{"compound": "amorphous ZnSnO3", "system": "reaction Sn-O + HF → Sn-F + H-O of one molecule with one Sn-O bond, at one 2.05 Å bond picked for a low transition state, with the attacked Sn bonded to 6 O, and the leaving O to 3 Sn at angles of 109° and 144° to the bond, with the molecule beside it, before it reacts", "method": "r²SCAN+rVV10", "remark": "a learned potential made the glass", "QTAIM charge of the attacked Sn center [e]": 2.56, "Bader charge on the leaving O atom [e]": -1.28, "AIM charge on the fluorine atom from the reactant molecule [e]": -0.81, "transferred-H Bader charge [e]": 0.73}
{"compound": "SnO2 glass", "system": "reaction Sn-O + NH3 → Sn-NH2 + H-O of one molecule with one Sn-O bond, in the reaction product formed at one typical 2.07 Å bond, where the attacked Sn had 5 O ligands and the departing O bound 3 Sn at 113° and 128° to that bond", "method": "r²SCAN+rVV10", "remark": "a learned potential made the glass; other bonds change too; the attacked bond doesn't fully break", "QTAIM charge of the attacked Sn center [e]": 2.59, "Bader charge on the leaving O atom [e]": -1.34, "AIM charge on the nitrogen atom from the reactant molecule [e]": -1.39, "transferred-H Bader charge [e]": 0.67}